Simulation summary

| formula | space group | theory | result |
|---|---|---|---|
| Na6Au7Cd16 | Fm-3m | r2SCAN | reflectance (450 nm) 78 %; reflectance (550 nm) 74 %; reflectance (633 nm) 75 %; reflectance (650 nm) 75 % |
| Hf2Rh3 | C2/m | r2SCAN | unscreened plasma energy of free electrons 3.18 eV; least unscreened plasma energy over polarisations 2.89 eV; lowest plasmon 10.77 eV; sunlight absorbed by an opaque piece 45 %; daylight through a 10 nm film 23 %; width of hyperbolic range 0.00 eV |
| Tl2CaUSe4 | P2/m | r2SCAN+rVV10 | volume 29.3 Å³/atom |
| AgIn2Sn | P4/mmm | r2SCAN | unscreened plasma energy of free electrons 8.53 eV; least unscreened plasma energy over polarisations 7.82 eV; lowest plasmon 11.81 eV; plasmonic quality −ε1/ε2 at 633 nm 2.3; sunlight absorbed by an opaque piece 12 %; daylight through a 10 nm film 15 % |